At the r²SCAN+rVV10 level, a free-standing (111) slab of cubic (Fm-3m) HfO2 with 5 cation layers (at -3% biaxial strain, bare, held to its symmetry) (remark: the same calculation in HSE06 missed its lab check; keeps its phase only while its symmetry is held; the k-mesh can miss a band edge) shows an ionization energy from the bulk VBM averaged over both surfaces of 7.47 eV.
According to r²SCAN+rVV10, an unsupported (011) nanosheet comprising 8 cationic layers of m-Hf0.5Zr0.5O2 (P21/c) (layered Hf/Zr ordering, 5 adsorbed H2O per face, 38 Å² surface cell) (remark: the same calculation in HSE06 missed its lab check; some molecules are loosely bound and turn easily; sensitive to the arrangement of H; the k-mesh can miss a band edge) has an ionization energy from the bulk VBM averaged over both surfaces of 5.81 eV.
According to r²SCAN+rVV10, a polar o-phase (Pca21) ZrO2 (011) film with 8 layers of metal ions and vacuum on both sides (polar axis along c, 1 H2O adsorbed on each surface per 38 Å² cell) (remark: not checked against measurements; it may have no barrier to the lower form; sensitive to the arrangement of H; only metastable; the k-mesh can miss a band edge) has an ionization potential (IP) on the positive-polarization side of 5.37 eV, an ionization energy (IE) at the face with negative polarization charge of 7.29 eV, an electron affinity (EA) on the face with positive polarisation charge of 2.15 eV, a χ (P⁻ surface) of 4.07 eV and a computed energy band gap (counting any surface states) of 3.22 eV.